We ran r2SCAN+D3(BJ) on a neutral La vacancy in La2Zn4GaAl3 (space group P-4m2) (30-atom cell) and found that its density of states within about 0.4 eV of the Fermi level is 0.332 states/eV per atom.